We ran r²SCAN on orthorhombic BaZn4Ga2 (Cmmm, No. 65) and found that its formation enthalpy is -0.2 eV/atom.
When monoclinic CoPd3Te8 (C2/m, No. 12) is calculated with r²SCAN+rVV10, the formation enthalpy is -0.3 eV/atom.
We ran r²SCAN on trigonal Mg2IrGa6 (P-3m1, No. 164) and found that its average net Bader charge per Mg atom is 1.61 e, its average net Bader charge per Ir atom is -2.09 e and its average net Bader charge per Ga atom is -0.19 e.
We ran r²SCAN on Ba2ZnB2S6 (C2/m) and found that its average net Bader charge per Ba atom is 1.53 e, its average net Bader charge per Zn atom is 1.03 e, its average net Bader charge per B atom is 1.76 e and its average net Bader charge per S atom is -1.27 e.
When cubic Ca6NbO8 (Fm-3m, No. 225) is calculated with r²SCAN, the electron density-of-states effective mass is 2.0 m_0, the 300 K effective density of conduction-band states NC is 6.9e+19 cm⁻³, the energy difference from the first conduction band to the next with the same spin is 0.00 eV, the hole eff. mass is 2.4 m_0, the valence-band density-of-states effective mass is 3.5 m_0 and the valence band effective density of states Nv at 300 K is 1.7e+20 cm⁻³.
We ran r²SCAN on hexagonal NdRu3B2 (P6/mmm, No. 191) and found that its average net Bader charge per Nd atom is 1.48 e, its average net Bader charge per Ru atom is -0.28 e and its average net Bader charge per B atom is -0.32 e.
When monoclinic Bi2O2(C4O4) (C2/m, No. 12) is calculated with GW (G0W0@r²SCAN), the computed direct band gap is 4.58 eV, the Z(VBM) is 0.78, the quasiparticle residue at the bottom of the conduction band is 0.79, the computed Eg^SOC is 4.25 eV and the computed smallest direct gap including spin–orbit coupling (SOC) is 4.53 eV.
We ran r²SCAN+U on tetragonal Mg14NiCoO16 (P4/mmm, No. 123) and found that its minimum Mg–O interatomic distance is 2.08 Å, its minimum Co–O interatomic distance is 2.10 Å and its minimum Ni–O interatomic distance is 2.10 Å.
We ran r²SCAN on monoclinic Hf2ZrNi2Pt2As4 (Pm, No. 6) and found that its cell volume per atom is 17 Å³/atom.
When Au8ZnGe2 (C2/m) is calculated with r²SCAN, the perceptual lightness L* is 88, the colour parameter a* is 0.00, the CIELAB b* (+ yellow, − blue) is 5 and the CIE 1976 a,b chroma is 5.
We ran r²SCAN on monoclinic Ti6Rh2N (P21/c, No. 14) and found that its 400–700 nm absorption cross section per volume of a sphere in water in the small-particle limit is 12 μm²/μm³ and its 700–1350 nm absorption cross section per volume of a sphere in water in the small-particle limit is 5.3 μm²/μm³.
We ran r²SCAN on tetragonal Sr2RhPdH6 (I4/mmm, No. 139) and found that its average net Bader charge per Sr atom is 1.47 e, its average net Bader charge per Rh atom is -0.24 e, its average net Bader charge per Pd atom is -0.38 e and its average net Bader charge per H atom is -0.39 e.